With HSE06 on r2SCAN geometries, we obtain for an O atom (bonded to 1 In, 1 Ga and 2 Zn; 2.56 Å from the defect) at an O vacancy (charge +2; the missing O was bonded to 1 In and 2 Zn; nearest metals Zn at 1.9 Å, Zn at 2.3 Å, In at 2.4 Å, Zn at 3.3 Å and In at 3.3 Å) in amorphous InGaZnO4 (cooled at 270 K/ps) (remark: such values missed their lab check; a learned potential made the glass) a ¹⁷O quadrupole coupling constant (C_Q) of 3.59 MHz.